| formula | symmetry | system | method | remark | result |
|---|---|---|---|---|---|
| TiSO5 | Pnma | +4.5% shear strain between [100] and [001] | DFT (PBE) | - | mean nearest-neighbour distance 1.572 Å; shortest Ti nearest-neighbour distance 1.794 Å; maximum distance from Ti to its first-shell neighbors 2.199 Å |
| NiCrO4 | Cmcm | +1% uniaxial strain along [100], other dimensions held | r2SCAN meta-GGA | - | mean nearest-neighbour distance 1.715 Å; shortest Ni nearest-neighbour distance 1.976 Å; maximum distance from Ni to its first-shell neighbors 2.044 Å |
| ZrPtGe2 | Pmn21 | +3% shear strain between [010] and [100] | DFT (PBE) | - | mean nearest-neighbour distance 2.586 Å; shortest Ge nearest-neighbour distance 2.532 Å; maximum distance from Ge to its first-shell neighbors 3.270 Å |
| Mn5Pd | P-3m1 | on the lattice of Co5Pd | DFT (PBEsol) | doubtful | mean nearest-neighbour distance 2.405 Å; average nearest-neighbor distance at the 12-coordinate Mn site 2.489 Å |
| Co2Pt3Si10 | I4/mmm | +2.4% biaxial strain in the (001) plane, other dimensions held | r2SCAN meta-GGA | - | mean nearest-neighbour distance 2.412 Å; shortest Si nearest-neighbour distance 2.355 Å; maximum distance from Si to its first-shell neighbors 2.795 Å |
| Ge5SiN8 | F-43m | +1.5% uniaxial strain along [001], other dimensions held | DFT (PBE) | - | mean nearest-neighbour distance 1.908 Å; shortest Si nearest-neighbour distance 1.839 Å; maximum distance from Si to its first-shell neighbors 1.839 Å |
| Cs2SnPCl | P-6m2 | on the lattice of Cs2TiPCl | r2SCAN meta-GGA | - | mean nearest-neighbour distance 3.045 Å; average nearest-neighbor distance at the 3-coordinate Sn site 2.481 Å |
| Mo4S3Se3Te2 | P3m1 | +2.4% biaxial strain in the (0001) plane, other dimensions held | PBE+D3(BJ) | - | mean nearest-neighbour distance 2.527 Å; shortest S nearest-neighbour distance 2.443 Å; maximum distance from S to its first-shell neighbors 2.454 Å |
| FeCd13 | C2/m | +3% uniaxial strain along [010], other dimensions held | DFT (PBEsol) | - | mean nearest-neighbour distance 2.877 Å; shortest Cd nearest-neighbour distance 2.861 Å; maximum distance from Cd to its first-shell neighbors 3.647 Å |
| ScCu4In3O8 | C2/m | +1.6% biaxial strain in the (001) plane, other dimensions held | DFT (PBE) | - | mean nearest-neighbour distance 1.966 Å; shortest Sc nearest-neighbour distance 2.156 Å; maximum distance from Sc to its first-shell neighbors 2.177 Å |
| SnSi3CGe3 | Cm | +1.5% biaxial strain in the (010) plane, other dimensions held | DFT (PBEsol) | - | mean nearest-neighbour distance 2.216 Å; shortest Si nearest-neighbour distance 1.923 Å; maximum distance from Si to its first-shell neighbors 2.636 Å |
| FeCoNi | P3m1 | +3.6% shear strain between [0001] and [1-100] | DFT (PBE) | - | mean nearest-neighbour distance 2.495 Å; shortest Ni nearest-neighbour distance 2.498 Å; maximum distance from Ni to its first-shell neighbors 2.534 Å |
| MoP | P-6m2 | +2.4% biaxial strain in the (0001) plane, other dimensions held | DFT (PBEsol) | - | mean nearest-neighbour distance 2.473 Å; shortest Mo nearest-neighbour distance 2.473 Å; maximum distance from Mo to its first-shell neighbors 2.473 Å |
| BaSr2Zr3O9 | P-3m1 | on the lattice of BaSr2Ti3O9 | r2SCAN meta-GGA | - | mean nearest-neighbour distance 2.126 Å; average nearest-neighbor distance at the 6-coordinate Zr site 1.971 Å |
| W2MoSi6 | C222 | +1.5% biaxial strain in the (001) plane, other dimensions held | DFT (PBEsol) | - | mean nearest-neighbour distance 2.566 Å; shortest Si nearest-neighbour distance 2.560 Å; maximum distance from Si to its first-shell neighbors 2.712 Å |
| Th2Ag | I4/mcm | on the lattice of Th2Cu | r2SCAN meta-GGA | - | mean nearest-neighbour distance 3.030 Å; average nearest-neighbor distance at the 10-coordinate Ag site 3.065 Å |
| RhPt | P4/mmm | +1.6% biaxial strain in the (110) plane, other dimensions held | DFT (PBEsol) | - | mean nearest-neighbour distance 2.742 Å; shortest Rh nearest-neighbour distance 2.742 Å; maximum distance from Rh to its first-shell neighbors 2.763 Å |
| In5GaSe6 | - | sheet, -0.75% biaxial strain in its plane | r2SCAN meta-GGA | - | mean nearest-neighbour distance 2.594 Å; distance between the outermost atomic planes 5.448 Å; shortest Se nearest-neighbour distance 2.458 Å; maximum distance from Se to its first-shell neighbors 2.662 Å |
| HgMg2SeTe2 | I-4m2 | on the lattice of HgCd2SeTe2 | DFT (PBE) | - | mean nearest-neighbour distance 2.780 Å; average nearest-neighbor distance at the 4-coordinate Mg site 2.771 Å |
| TiSnS2Se2 | - | two-dimensional crystal, on the lattice of HfSnS2Se2 | DFT-LDA | - | mean nearest-neighbour distance 2.495 Å; distance between the outermost atomic planes 3.080 Å; average nearest-neighbor distance at the 6-coordinate Ti site 2.517 Å |
| ScY2O4Cl | P4/mmm | on the lattice of DyY2O4Cl | DFT (PBE) | - | mean nearest-neighbour distance 2.363 Å; average nearest-neighbor distance at the 8-coordinate Sc site 2.349 Å |
| monoclinic CoGe | C2/m | +3% shear strain between [010] and [100] | DFT (PBEsol) | - | mean nearest-neighbour distance 2.355 Å; shortest Co nearest-neighbour distance 2.332 Å; maximum distance from Co to its first-shell neighbors 2.695 Å |
| YFe5 | P6/mmm | -3% biaxial strain in the (0001) plane, other dimensions held | DFT (PBEsol) | - | mean nearest-neighbour distance 2.436 Å; shortest Fe nearest-neighbour distance 2.375 Å; maximum distance from Fe to its first-shell neighbors 2.375 Å |
| InNaO | P-42m | on the lattice of InAgO | DFT (PBEsol) | - | mean nearest-neighbour distance 2.128 Å; average nearest-neighbor distance at the 2-coordinate Na site 2.091 Å |
| tungsten disulphide (WS2) | - | two-dimensional crystal | DFT (PBE) | - | mean nearest-neighbour distance 2.420 Å; distance between the outermost atomic planes 3.145 Å; a-axis lattice constant 3.186 Å; average nearest-neighbor distance at the 6-coordinate W site 2.420 Å |
| Te2MoO9 | Cmmm | on the lattice of W2MoO9 | DFT (PBEsol) | - | mean nearest-neighbour distance 1.912 Å; average nearest-neighbor distance at the 6-coordinate Te site 1.928 Å |
| hafnium diselenide (HfSe2) | - | two-dimensional crystal, on the lattice of HfS2 | DFT (PBE) | - | mean nearest-neighbour distance 2.663 Å; distance between the outermost atomic planes 3.255 Å; average nearest-neighbor distance at the 3-coordinate Se site 2.663 Å |
| Co2GeSi | P21 | +3% shear strain between [001] and [010] | DFT (PBEsol) | - | mean nearest-neighbour distance 2.317 Å; shortest Si nearest-neighbour distance 2.287 Å; maximum distance from Si to its first-shell neighbors 2.839 Å |
| ZnSeCl | P21/m | on the lattice of ZnSCl | r²SCAN+D3(BJ) | - | mean nearest-neighbour distance 2.395 Å; average nearest-neighbor distance at the 4-coordinate Se site 2.419 Å |
| CrNbCSi | R3m | -2.4% biaxial strain in the (0001) plane, other dimensions held | DFT (PBEsol) | - | mean nearest-neighbour distance 2.134 Å; shortest C nearest-neighbour distance 1.920 Å; maximum distance from C to its first-shell neighbors 2.149 Å |
| InSc2AlN4 | P-4m2 | +1.5% biaxial strain in the (001) plane, other dimensions held | DFT (PBEsol) | - | mean nearest-neighbour distance 2.060 Å; shortest In nearest-neighbour distance 2.174 Å; maximum distance from In to its first-shell neighbors 2.174 Å |
| scandium mononitride (ScN) | Fm-3m | on the lattice of NbN | DFT (PBEsol) | - | mean nearest-neighbour distance 2.189 Å; average nearest-neighbor distance at the 6-coordinate Sc site 2.189 Å |